DFT results

- In4Al3As4Sb3 (Imm2), neutral As vacancy (site 4 of 4), 28-atom cell, from the pure elements: PBEsol formation energy E_f 2.41 eV